{"formula": "gas-phase dissociation Nb(tBu)Cl4⁺ (in loosely held pieces) → Nb(tBu)Cl3 + Cl⁺", "xc": "ωB97M-V//ωB97X-D3(BJ)", "remark": "not checked against measurements", "dissociation energy at 0 K [eV]": 8.41}
{"formula": "gas-phase dissociation LaH(tBu)2⁻ (rearranged) → La(tBu)2⁻ (rearranged) + H", "xc": "ωB97M-V//ωB97X-D3(BJ)", "remark": "not checked against measurements", "dissociation energy at 0 K [eV]": 2.84}
{"formula": "gas-phase dissociation W(CO)5(py)⁺ → W(CO)4(py) + CO⁺", "case": "py: pyridine", "xc": "ωB97M-V//ωB97X-D3(BJ)", "remark": "not checked against measurements; far from the other functionals", "dissociation energy at 0 K [eV]": 9.06}
{"formula": "gas-phase dissociation Co(MeCp)(C4H6)⁺ → Co(MeCp) + 1,3-C4H6⁺", "case": "ligand: butadiene", "xc": "ωB97M-V//ωB97X-D3(BJ)", "remark": "not checked against measurements; the double hybrid and the other functionals disagree", "dissociation energy at 0 K [eV]": 4.74}
{"formula": "gas-phase dissociation LaCp2H⁻ → LaCpH + Cp⁻", "xc": "ωB97M-V//ωB97X-D3(BJ)", "remark": "not checked against measurements", "dissociation energy at 0 K [eV]": 3.07}
{"formula": "gas-phase dissociation Cr(CO)5(CNMe)⁻ (in loosely held pieces) → Cr(CO)4(CNMe)⁻ + CO", "case": "CNMe: methyl isocyanide", "xc": "ωB97M-V//ωB97X-D3(BJ)", "remark": "not checked against measurements; the double hybrid and the other functionals disagree", "dissociation energy at 0 K [eV]": 0.71}
{"formula": "gas-phase dissociation RhCp(CO)(NCMe)⁻ (rearranged) → Rh(CO)(NCMe)⁻ (rearranged) + Cp", "case": "NCMe: acetonitrile", "xc": "ωB97M-V//ωB97X-D3(BJ)", "remark": "not checked against measurements; the ion may have a lower form", "dissociation energy at 0 K [eV]": 2.07}
{"formula": "gas-phase dissociation Nb(O)HEt2⁺ (rearranged) → Nb(O)HEt⁺ + C2H5", "xc": "ωB97M-V//ωB97X-D3(BJ)", "remark": "not checked against measurements", "dissociation energy at 0 K [eV]": 2.91}
{"formula": "gas-phase dissociation Ti(OMe)4(SMe2)⁺ → Ti(OMe)4⁺ + Me2S", "xc": "ωB97M-V//ωB97X-D3(BJ)", "remark": "not checked against measurements", "dissociation energy at 0 K [eV]": 1.51}
{"formula": "gas-phase dissociation CrO2(NEtMe)2⁻ → CrO(NEtMe)2 + O⁻", "xc": "ωB97M-V//ωB97X-D3(BJ)", "remark": "not checked against measurements; the double hybrid and the other functionals disagree", "dissociation energy at 0 K [eV]": 5.31}
{"formula": "the gas-phase dissociation Ta(CH2SiMe3)Cl4⁻ → Ta(CH2SiMe3)Cl3⁻ + Cl", "xc": "ωB97M-V//ωB97X-D3(BJ)", "remark": "not checked against measurements; a ground state's spin is unsure", "dissociation energy at 0 K [eV]": 4.66}
{"formula": "gas-phase process W(CO)₅(NH₃)⁻ → W(CO)₄(NH₃)⁻ + CO (parent anion made up of loosely bound fragments)", "xc": "ωB97M-V//ωB97X-D3(BJ)", "remark": "not checked against measurements", "dissociation energy at 0 K [eV]": 1.39}
{"formula": "gas-phase dissociation SeCl(SMe)⁺ → SeCl + SMe⁺ (rearranged)", "xc": "ωB97M-V//ωB97X-D3(BJ)", "remark": "not checked against measurements", "dissociation energy at 0 K [eV]": 1.65}
{"formula": "the gas-phase dissociation Ti(NMe2)(OH)3⁺ → Ti(OH)3 + NMe2⁺ (rearranged)", "xc": "ωB97M-V//ωB97X-D3(BJ)", "remark": "not checked against measurements", "dissociation energy at 0 K [eV]": 1.12}
{"formula": "gas-phase dissociation MoO2Cl2(thf)⁺ (in loosely held pieces) → MoO2Cl(thf) + Cl⁺", "case": "thf: tetrahydrofuran", "xc": "ωB97M-V//ωB97X-D3(BJ)", "remark": "not checked against measurements", "dissociation energy at 0 K [eV]": 6.87}
{"formula": "gas-phase dissociation MnCp(CO)2(N2)⁺ → MnCp(CO)2⁺ + N2", "xc": "ωB97M-V//ωB97X-D3(BJ)", "remark": "not checked against measurements; the double hybrid and the other functionals disagree; a ground state's spin is unsure", "dissociation energy at 0 K [eV]": 0.42}
{"formula": "breakup of the free negative ion NbCl₅(C₂H₄)⁻ into NbCl₄(C₂H₄) and Cl⁻ fragments", "xc": "ωB97M-V//ωB97X-D3(BJ)", "remark": "not checked against measurements", "dissociation energy at 0 K [eV]": 2.52}
{"formula": "gas-phase dissociation Pt(OH)(dmap)⁻ → Pt(OH) + dmap⁻", "case": "dmap: 1-dimethylamino-2-propoxo", "xc": "ωB97M-V//ωB97X-D3(BJ)", "remark": "not checked against measurements", "dissociation energy at 0 K [eV]": 3.36}
{"formula": "gas-phase dissociation SeMe(NEt2)⁺ → SeMe⁺ + NEt2", "xc": "ωB97M-V//ωB97X-D3(BJ)", "remark": "not checked against measurements; the ion is at best metastable", "dissociation energy at 0 K [eV]": 3.65}